{"compound": "InGaZnO4 with an amorphous structure", "system": "O atom (neighbours Ga at 1.83 Å (which has 4 O), Zn at 1.94 Å (5 O), Zn at 2.05 Å (6 O), In at 2.61 Å (6 O)), quenched structure 7, no defects, broadening of 1 eV, energy axis shifted so the ZnO peak matches experiment", "method": "LAK with a full core hole on r²SCAN geometries", "remark": "not checked against measurements; a learned potential made the glass", "peak cross-section of the O K-edge absorption (1st of 4 peaks) [Mb]": 0.85, "peak cross-section of the O K-edge absorption (2nd of 4 peaks) [Mb]": 0.87, "peak cross-section of the O K-edge absorption (3rd of 4 peaks) [Mb]": 0.71, "peak cross-section of the O K-edge absorption (4th of 4 peaks) [Mb]": 0.36}
{"compound": "a-In–Ga–Zn–O with cation ratio In:Ga:Zn = 1:3:6", "system": "O atom (neighbours Zn at 1.83 Å (which has 3 O), Zn at 1.90 Å (4 O), Zn at 1.96 Å (4 O)), quenched structure 1, no defects, broadening of 1 eV, energy axis shifted so the ZnO peak matches experiment", "method": "r²SCAN with half a core hole", "remark": "not checked against measurements; a learned potential made the glass", "peak cross-section of the O K-edge absorption (1st of 3 peaks) [Mb]": 1.04, "peak cross-section of the O K-edge absorption (2nd of 3 peaks) [Mb]": 0.91, "peak cross-section of the O K-edge absorption (3rd of 3 peaks) [Mb]": 0.62}
{"compound": "Ga2O3 with an amorphous structure", "system": "O atom (neighbours Ga at 1.83 Å (which has 4 O), Ga at 1.92 Å (5 O), Ga at 1.93 Å (4 O)), quenched structure 2, no defects, broadening of 1 eV, energy axis shifted so the ZnO peak matches experiment", "method": "r²SCAN with half a core hole", "remark": "not checked against measurements; a learned potential made the glass", "peak cross-section of the O K-edge absorption (1st of 4 peaks) [Mb]": 0.91, "peak cross-section of the O K-edge absorption (2nd of 4 peaks) [Mb]": 0.92, "peak cross-section of the O K-edge absorption (3rd of 4 peaks) [Mb]": 1.30, "peak cross-section of the O K-edge absorption (4th of 4 peaks) [Mb]": 0.61}
{"compound": "amorphous In-Ga oxide (In:Ga = 3:1)", "system": "O atom (neighbours Ga at 1.89 Å (which has 5 O), In at 2.16 Å (5 O), In at 2.22 Å (6 O), In at 2.25 Å (5 O); 3.89 Å from the defect) at an O vacancy (charge +2; the missing O was bonded to 1 In and 2 Ga; nearest metals Ga at 2.1 Å, In at 2.3 Å, Ga at 2.8 Å, In at 3.4 Å and Ga at 3.4 Å), 1 eV broadening, energy scale calibrated to ZnO's measured peak", "method": "r²SCAN with a full core hole", "remark": "not checked against measurements; a learned potential made the glass; includes a lasting rearrangement of the glass", "peak cross-section of the O K-edge absorption (1st of 4 peaks) [Mb]": 0.96, "peak cross-section of the O K-edge absorption (2nd of 4 peaks) [Mb]": 0.83, "peak cross-section of the O K-edge absorption (3rd of 4 peaks) [Mb]": 0.81, "peak cross-section of the O K-edge absorption (4th of 4 peaks) [Mb]": 0.63}